Simulation summary

GGA-PBEsol run on otherwise H-covered Si(110), band of the Si-H stretch of SiH2 bonded to Cl and Si (2 modes per cell) at the reacting site before the step SiH2Cl* → SiH* + HCl(g) (at two bonded surface atoms (Si-SiH2Cl and Si-H)), 1.3 nm² cell finished: ω_harm (intensity-weighted mean) = 2147 cm-1